Formula  Case  Functional  Remark  Formation energy [eV]
tetragonal potassium bifluoride  neutral native H interstitial, 32-atom host supercell, chemical potentials taken from the elemental phases  AM05  doubtful: it includes the strain energy of another functional's geometry  4.36